Simulation summary

Al6Cu2Mo (P-3m1, No. 164), substitutional W on the Mo site, substitution level 1/4
functional: HSE06 hybrid DFT
remark: doubtful: it includes the strain energy of another functional's geometry
ΔE_sub: 0.8 eV

Zn2Pd8Pt (C2/m, No. 12), (100) slab, 20.1 Å thick layer
functional: mBEEF
work function φ: 4.6 eV

Ni7V (Fm-3m, No. 225), neutral Ni vacancy defect (next to 12 Ni), 32-atom supercell
functional: SOGGA
mean density of states in a window of roughly ±0.4 eV centred on EF: 1.322 states/eV per atom
electron spin polarization in an energy window around EF: -28.54 %
net spin magnetic moment per cell: 7.441 Bohr magnetons
maximum local spin moment: 0.763 Bohr magnetons

RhNb (P2/m, No. 10), (001) slab, 18.0 Å thick layer
functional: DFT (PBEsol)
mean nearest-neighbor separation: 2.689 Å
z_max − z_min of the slab's atomic positions: 15.66 Å
minimum nearest-neighbour distance: 2.632 Å

InScMgCa (F-43m, No. 216), substitutional Cd on the Mg site, substitution level 1/8
functional: HSE06 hybrid DFT
mean density of states in a window of roughly ±0.4 eV centred on EF: 0.473 states/eV per atom

TiTe (Pnma, No. 62), (100) slab, 10.1 Å thick layer
functional: HISS+SOC
remark: doubtful
calculated smallest direct gap: 0.498 eV

Mg4Ag3Ga (P4/mmm), Cd substituting for Ag (site 2 of 2), 1 in 12
functional: optB86b-vdW
remark: doubtful
mean density of states in a window of roughly ±0.4 eV centred on EF: 0.286 states/eV per atom

Zn2PdBa (Cmcm, No. 63), (001) slab, 11.3 Å thick layer
functional: r2SCAN-L
work function φ: 3.4 eV